We ran r²SCAN on the RbMo3Se3 (0001) surface (P63/m) (film 8.9 angstroms in thickness) and found that its valence band maximum below the vacuum level is 4.51 eV.